Calculated properties

DFT (PBEsol) predicts that antipolar orthorhombic (Pbca) ZrO2 with Sc on 3.12% of the cation sites and H on 1.56% of the anion sites (stress-free, one quasi-random Zr31ScO63H cell) (remark: not checked against measurements) has an energy relative to the polar orthorhombic Pca2_1 phase of -10.0 meV per formula unit.
LAK on r2SCAN geometries gives an O atom (bonded to 4 In; 2.77 Å from the defect) at an O vacancy holding one H (charge -1; as H on metal; the missing O was bonded to 2 In and 1 Ga; nearest metals In at 1.6 Å, In at 2.1 Å, Ga at 2.4 Å, Zn at 3.6 Å and In at 3.9 Å) in amorphous In-Ga-Zn-O (In:Ga:Zn = 10:1:1) (remark: such values missed their lab check; a learned potential made the glass; it may ionize in a larger cell; metals trap two of the electrons, and in HSE06 such forms are almost never as stable as charge +1) a ¹⁷O quadrupole coupling constant (C_Q) of -2.28 MHz.
transition-state theory on rev-vdW-DF2//r2SCAN+rVV10 gives the reaction H2(g) + Cl* → H* + HCl(g) (exchange with a surface group; the molecule's H atom bonds to the surface group's Cl atom, and the rest of the molecule stays on the surface) at a surface Ga atom on otherwise clean GaSb(110) (a neighbouring Sb bears H, 1.58 nm² cell) (remark: not checked against measurements; the products lie above the transition state) a log10 r (r in s⁻¹ per free site), from the gas phase at 1 Torr and 400 °C of -3.2, a log10 r (r in s⁻¹ per free site), from the gas phase at 1 Torr and 550 °C of -2.0 and a log10 r (r in s⁻¹ per free site), from the gas phase at 1 Torr and 700 °C of -1.2.
ωB97X-D3(BJ) gives the pre-reactive complex for gas-phase ligand exchange between ScHCl2 and AlH3 to form ScH2Cl and AlH2Cl (singlet state) an interatomic distance R(Sc-Cl) for the bond cleaved during the reaction of 2.27 Å, a Mayer bond order (MBO) of the Sc–Cl bond cleaved during the reaction of 1.10, an interatomic distance R(Al-H) for the bond cleaved during the reaction of 1.72 Å, a Mayer bond order (MBO) of the Al–H bond cleaved during the reaction of 0.48, a scandium–hydrogen distance for the bond that the reaction forms of 1.95 Å and a Mayer bond order for the scandium–hydrogen bond established in the course of the reaction of 0.47.
r2SCAN+rVV10 gives the band of the bend of CH bonded to two C and Ru (the 4th highest in wavenumber of 4 such; 2 modes per cell) at the reacting site after the step Cu(acac)2 → Cu(acac)* + acac* on clean Ru(0001) surface (cell area 1.0 nm²) (remark: the product may have lower forms) a contribution of the assigned motion to the band of 50 %.
RPBE//r2SCAN+rVV10 predicts that the reaction Sn(NMe2)4 → Sn(NMe2)3* + NMe2* (dissociative adsorption) on bare α-quartz SiO2(0001), closed by siloxane bridges (1.44 nm² surface cell) (remark: not checked against measurements) has an adsorption energy before reaction (negative if bound) of 0.70 eV.
RPBE on rescaled r2SCAN geometries predicts that an unsupported 3-nm-thick nanosheet with (10-10) faces, made of Al3Pd2 in No. 164 (25 atomic planes, both outermost planes Al, [1-210] transport at 300 K) (remark: not checked against measurements) has a ballistic conductance per unit width for a Fermi level shift of -0.2 eV of 19.7 G₀/nm, a ballistic conductance per unit width for a Fermi level shift of -0.1 eV of 19.5 G₀/nm, a ballistic conductance per unit width for a Fermi level shift of +0.1 eV of 19.0 G₀/nm and a ballistic conductance per unit width for a Fermi level shift of +0.2 eV of 20.3 G₀/nm.
r2SCAN+rVV10 predicts that RP-phase Sr5Ti4O13 with 2 Pb_Sr per 2 f.u. (lowest-energy config. found, stress = 0, SG P-1) (remark: not checked against measurements) has an effective number of nearest neighbors around Pb of 6.1, a maximum Pb displacement from the ideal position of 0.15 Å, an avg. bond distance for Ti of 1.950 Å, a minimum Ti bond distance d_min of 1.849 Å, an effective number of nearest neighbors around Ti of 5.9 and a maximum Ti displacement from the ideal position of 0.05 Å.